Simulation summary

compound & space group & case & theory & remark & result & expt. \\
\hline
Cs2AgIrCl6 & Fm-3m & - & DFT (PBEsol) & without LO-TO splitting & highest zone-center phonon 326 cm⁻¹ & - \\
InAl4Sb5 & R3m & - & DFT (PBEsol) & doubtful & static dielectric constant 14 & - \\
KCaAt3 & No. 194 & - & HSE06 hybrid DFT & - & theoretical smallest direct gap 3.146 eV & - \\
ZrGe & Fm-3m & - & DFT (PBEsol) & - & volume 20 Å³ per atom & - \\
hafnium zirconium titanium nitride Hf2Zr3TiN6 & No. 189 & - & TM & - & volume 11 Å³ per atom & - \\
Al2PSb & R3m & at 2 GPa & HSE06 hybrid DFT & - & theoretical band gap 1.0 eV & - \\
Ga3B2P3Sb2 & No. 160 & - & HSE06 hybrid DFT & - & volume 20 Å³ per atom & - \\
PtAu3 intermetallic & No. 12 & (001) biaxial strain, ε_∥ = +2.4%, ε_⊥ = 0 & optB88-vdW & - & mean Fermi velocity 7.549 10⁵ m/s & - \\
Mo2Pt3Ni & P-6m2 & - & DFT (PBEsol) & - & lowest optical phonon at the zone centre (negative if imaginary) 56.13 cm⁻¹ & - \\
brownmillerite barium indium oxide & - & biaxial ε_∥ = +2%, (001) plane & r²SCAN+D3(BJ)-ATM & doubtful & mean electronic relative permittivity 4.188; long-wavelength refractive index (mean over directions) 2.046 & - \\
Nb2Pt & P4/nmm & - & PET-OMAD-S (machine-learned potential) & - & bulk modulus 185 GPa & - \\
BeGeN2 & No. 122 & biaxial ε_∥ = +1.6%, (100) plane & DFT-LDA & - & volume 9 Å³ per atom & - \\
V8MoWAl2 intermetallic & No. 139 & - & HISS & - & theoretical band gap 0.0 eV & - \\
beryllium mercury zinc telluride BeHgZnTe3 & No. 44 & - & PET-OMat-S (machine-learned potential) & - & shear modulus (Hill average) 22.27 GPa; Young's modulus (Hill average) 57.06 GPa; Poisson's ratio (Hill average) 0.281; longitudinal speed of sound in a polycrystal 3.431 km/s; transverse speed of sound in a polycrystal 1.894 km/s; elastic Debye temperature 203.8 K & - \\
Ag2GaBSeS3 & No. 1 & - & r2SCAN meta-GGA & - & static dielectric constant 10 & - \\
B2 AuMg & Pm-3m & +2.25% biaxial strain in the (001) plane & WC & - & lowest optical phonon at the zone centre (negative if imaginary) 204.3 cm⁻¹ & - \\
SrMgZn2Al2 intermetallic & No. 164 & - & GAM & doubtful: it relaxed to a cell whose proportions differ from the given one's by over 8% & density of states within about 0.2 eV of the Fermi level 0.390 states/eV per atom & - \\
V2In intermetallic & No. 139 & [001] axis strained uniaxially by -1.5% & HSE06 hybrid DFT & - & volume 16 Å³ per atom & - \\
PtSi3C3Sn & Pm & - & PET-OMAD-S (machine-learned potential) & - & lowest optical phonon at the zone centre (negative if imaginary) 80.30 cm⁻¹ & - \\
AgGaCl3Br & No. 1 & [100] axis strained uniaxially by -1% & DFT (PBEsol) & - & energy relative to the unstrained cell 0.037 meV/atom; uniaxial stress, positive in tension -0.037 GPa & - \\
LiAlSi2O6 & C222 & - & MACE-MPA-0+D3(BJ) (machine-learned potential) & - & formation energy -3.0 eV per atom & LiAlSi2O6 (spodumene, C2/c): formation enthalpy -3053.5 kJ/mol, or -3.1647 eV/atom (298.15 K) \\
In4GeP2S & No. 121 & - & HSE06 hybrid DFT & - & formation energy -0.3 eV per atom & - \\
Hf5Ni intermetallic & No. 123 & - & HSE06 hybrid DFT & without LO-TO splitting & highest zone-center phonon 146 cm⁻¹ & - \\
Li2TlAsI6 & No. 148 & - & DFT-LDA & - & formation energy -1.0 eV per atom & - \\